DFT results

crystal; space group; functional; remark; enthalpy of mixing ΔH_mix from the F-43m end members HgTe and HgS [meV/atom]
Hg4TeS3; P-43m; HSE06; doubtful: it includes the strain energy of another functional's geometry; 29.05